* initially clean Si(100)-p(2×2) with buckled dimers after adsorption of 10.2 F atoms per nm², reaction HF(g) → F(surface) + 1/2 H2(g), 1.18 nm² cell: r2SCAN+rVV10 (remark: this method missed its lab check on metals; a rebuilt layer, which a real surface needn't reach) mean ΔE_rxn from zero up to this coverage -1.86 eV
* initially bare InP(110), after adsorbing 5.4 Cl per nm², reaction 1/2 Cl2(g) → Cl(surface), 1.47 nm² cell: RPBE//r2SCAN+rVV10 (remark: r2SCAN+rVV10 missed its lab check on metals; a rebuilt layer, which a real surface needn't reach) mean ΔE_rxn from zero up to this coverage -1.51 eV, ΔEr averaged over the coverage interval starting at 4.1 nm⁻² and ending at this coverage -1.31 eV
* (2×2)-O/Ru(0001) (1/4 ML O, hcp) with an additional 23.8 F nm⁻² adsorbed, reaction HF(g) → F(surface) + 1/2 H2(g), 1.01 nm² cell: r2SCAN+rVV10 (remark: this method missed its lab check; a rebuilt layer, which a real surface needn't reach) mean ΔE_rxn from zero up to this coverage 0.22 eV
* hydroxylated m-HfO₂ (001) surface, bridging OH density 7.6 nm⁻², following replacement of 5.7 OH nm⁻² by Br, reaction OH(surface) + 1/2 Br2(g) → Br(surface) + 1/2 O2(g) + 1/2 H2(g), 1.05 nm² cell: r2SCAN+rVV10 (remark: not checked against measurements) mean ΔE_rxn from zero up to this coverage 2.04 eV
* initially clean bixbyite In₂O₃(111) with 6.8 adsorbed H atoms per nm², reaction 1/2 H2(g) → H(surface), 1.78 nm² cell: rev-vdW-DF2//r2SCAN+rVV10 (remark: not checked against measurements; a rebuilt layer, which a real surface needn't reach; electrons probably enter the slab's conduction band, so it's sensitive to the cell and method) mean ΔE_rxn from zero up to this coverage -0.25 eV, ΔEr averaged over the coverage interval starting at 4.5 nm⁻² and ending at this coverage 0.00 eV
* initially bare MgO(100), after replacing 5.7 O per nm² by 2 Br each, reaction O(surface) + Br2(g) → 2 Br(surface) + 1/2 O2(g), 1.41 nm² cell: HSE06//r2SCAN+rVV10 (remark: not checked against measurements; a rebuilt layer, which a real surface needn't reach) mean ΔE_rxn from zero up to this coverage 0.82 eV
* initially bare Pd(110), after adsorbing 7.0 Cl per nm², reaction 1/2 Cl2(g) → Cl(surface), 0.86 nm² cell: r2SCAN+rVV10 (remark: this method missed its lab check; its electronic state is in doubt; r2SCAN+rVV10's magnetism here may be an artefact) mean ΔE_rxn from zero up to this coverage -2.00 eV, ΔEr averaged over the coverage interval starting at 4.7 nm⁻² and ending at this coverage -1.73 eV
* initially bare Cu(110), after adsorbing 5.6 I per nm², reaction I(g) → I(surface), 0.72 nm² cell: RPBE//r2SCAN+rVV10 (remark: r2SCAN+rVV10 missed its lab check) mean ΔE_rxn from zero up to this coverage -2.32 eV
* Si0.5Ge0.5(100), with OH on each dimer's Si and H on its Ge, on alternate sides of the row, after replacing 0.8 OH per nm² by F, reaction OH(surface) + 1/2 F2(g) → F(surface) + 1/2 O2(g) + 1/2 H2(g), 1.23 nm² cell: rev-vdW-DF2//r2SCAN+rVV10 (remark: r2SCAN+rVV10 missed its lab check on metals; one random arrangement of the alloy) mean ΔE_rxn from zero up to this coverage -0.66 eV
* initially bare TiN(100), after replacing 2.8 N per nm² by 2 O each, reaction N(surface) + 2 H2O(g) → 2 O(surface) + NH3(g) + 1/2 H2(g), 0.71 nm² cell: RPBE//r2SCAN+rVV10 (remark: not checked against measurements; a rebuilt layer, which a real surface needn't reach) mean ΔE_rxn from zero up to this coverage -1.25 eV, ΔEr averaged over the coverage interval starting at 1.4 nm⁻² and ending at this coverage -1.26 eV
* β-Si₃N₄(0001) with 6.0 NH₂ and 6.0 NH per nm², after replacing 2.0 NH₂ per nm² by Br, reaction NH2(surface) + HBr(g) → Br(surface) + NH3(g), 1.50 nm² cell: RPBE//r2SCAN+rVV10 (remark: not checked against measurements) mean ΔE_rxn from zero up to this coverage -0.42 eV, ΔEr averaged over the coverage interval starting at 0.7 nm⁻² and ending at this coverage -0.42 eV
* initially clean wurtzite ZnO(10-10) surface after adsorption of 6.0 H atoms per nm², reaction 1/2 H2(g) → H(surface), 1.34 nm² cell: HSE06//r2SCAN+rVV10 (remark: not checked against measurements) mean ΔE_rxn from zero up to this coverage -0.21 eV, ΔEr averaged over the coverage interval starting at 4.5 nm⁻² and ending at this coverage -0.34 eV
* initially clean α-MoO₃(010) slab in which 5.4 oxygen atoms per nm² have each been exchanged for 2 F, reaction O(surface) + 2 HF(g) → 2 F(surface) + H2O(g), 1.29 nm² cell: RPA@PBEsol//r2SCAN+rVV10 (remark: not checked against measurements; a rebuilt layer, which a real surface needn't reach; the slab may be too thin) mean ΔE_rxn from zero up to this coverage -0.10 eV
* aluminum (110) surface, bare before adsorption, with 2.2 × 10¹⁴ I atoms/cm² adsorbed, reaction HI(g) → I(surface) + 1/2 H2(g), 0.90 nm² cell: RPBE//r2SCAN+rVV10 (remark: r2SCAN+rVV10 missed its lab check) mean ΔE_rxn from zero up to this coverage -1.26 eV
* initially clean NiAl(110) after adsorption of 4.3 O atoms per nm², reaction H2O(g) → O(surface) + H2(g), 0.92 nm² cell: rev-vdW-DF2//r2SCAN+rVV10 (remark: r2SCAN+rVV10 missed its lab check) mean ΔE_rxn from zero up to this coverage -1.10 eV
* initially bare Ir(111), after adsorbing 1.3 I per nm², reaction 1/2 I2(g) → I(surface), 0.76 nm² cell: rev-vdW-DF2//r2SCAN+rVV10 (remark: r2SCAN+rVV10 missed its lab check) mean ΔE_rxn from zero up to this coverage -1.98 eV